[DFT (r2SCAN)] Sr3CaHf4O12 in Pm, (010) surface: ionization energy = 4.60 eV
[DFT (r2SCAN)] monoclinic LiErO2, (10-1) surface plane (remark: 4f levels left out): ionization energy = 5.25 eV
[DFT (r2SCAN)] rock-salt CaS, (100) surface plane: ionization energy = 5.07 eV
[r2SCAN+rVV10] BaSb2O(BO3)2 in P6_3/m, No. 176, (0001) surface plane: ionization energy = 5.61 eV
[DFT (r2SCAN)] β-ZnB4O7, (110) surface plane: ionization energy = 7.38 eV
[DFT (r2SCAN)] Mg2Si2AsP3 in C2, (30-1) surface: ionization energy = 5.45 eV
[DFT (r2SCAN)] LaAl3Ge3 in R-3, No. 148, (11-23) surface plane: ionization energy = 3.89 eV
[DFT (r2SCAN)] alpha-NaVO3 in C2/c, No. 15, (110) surface plane: ionization energy = 7.22 eV
[r2SCAN+rVV10] ordered Mg0.8Cd0.2Te in I-4, No. 82, (120) surface plane: ionization energy = 5.98 eV
[r2SCAN+rVV10] CaLa2B2N4 in Immm, No. 71, (110) surface plane: ionization energy = 2.26 eV
[DFT (r2SCAN)] HfSi2O6 in P42/mnm, (001) surface: ionization energy = 7.04 eV
[r2SCAN+rVV10] Sn3SbSe6 in P21/m, (10-2) surface: ionization energy = 4.91 eV